Computed values

Within MS2, ITeY (P4/nmm) is found to have an effective mass of electrons of 0.43 m₀.
Within HSE06, LuO3Y (P2_1/m) is found to have an effective mass of electrons of 0.55 m₀.